Within HSEsol, SmAgO2 [R-3m] (remark: 4f levels left out) is found to have a calculated energy gap of 3.93 eV.